DFT results

| Compound | System | Functional | Remark | Arrhenius Ea for molecular desorption at 250 °C [eV] | log10(k_des/s⁻¹) for molecular desorption at 150 °C | log10(k_des/s⁻¹) for molecular desorption at 250 °C | log10(k_des/s⁻¹) for molecular desorption at 350 °C |
|---|---|---|---|---|---|---|---|
| clean Ru(0001) surface | (cyclopentadienyl)trimethoxohafnium adsorbed on a full inhibitor layer of bis(dimethylamino)dimethylsilane (bound by SiMe2(NMe2)2 → SiC6H17N2* + ½ H2; 1.9 per nm²), less one molecule per cell,, cell footprint 1.57 nm² | transition-state theory on rev-vdW-DF2//r²SCAN+rVV10 | not checked against measurements; with estimated vibrations | 1.43 | 6.0 | 9.3 | 11.5 |
| amorphous SiO2 with 4.1 OH per nm² | HfCl4 adsorbed on a full inhibitor layer of 2,2,6,6-tetramethyl-3,5-heptanedione (enol) (bound by Hthd + OH* → C11H19O2* + H2O; 1.4 per nm²), 1.45 nm² cell | transition-state theory on rev-vdW-DF2//r²SCAN+rVV10 | not checked against measurements; one patch of a glass that a learned potential made; the reference layer relaxed to a lower form; the slab has a lower form; with estimated vibrations | 0.81 | 8.5 | 10.4 | 11.6 |